Calculated properties

We ran LDA on Pb2OS (space group P-4m2) and found that its formation enthalpy is -0.63 eV atom⁻¹.